| compound | symmetry | case | theory | remark | quadrupole coupling eQVzz/h of ⁶⁹Ga [MHz] | net spin on the atom (in its Voronoi cell) [electrons] |
|---|---|---|---|---|---|---|
| wurtzite GaN | P63mc | Mg on Ga's site next to a vacancy of N, charge +1, spin 1/2, about Cs symmetry, nucleus: Ga with 4 N at 1.93 to 2.00 Å, 5.29 Å from the atom with the most spin, mean of 2 alike | PBEsol on HSE06 geometries | this charge is never the stable one | 16.1 | 0.004 |